formula  symmetry  method  remark  enthalpy of mixing ΔH_mix from the P4mm end members CsKNa2Te2 and CsKLi2Te2 [meV/atom]
Cs2 K2 Li1 Na3 Te4  Fmm2  HISS  doubtful: it includes the strain energy of another functional's geometry  9.174
Cs1 K1 Li1 Na1 Te2  Pmm2  HSE  doubtful: it includes the strain energy of another functional's geometry  19.72